Computed values

DFT (PBEsol) run on tetragonal BaRu2GeP (space group #107) finished: B_0 = 79 GPa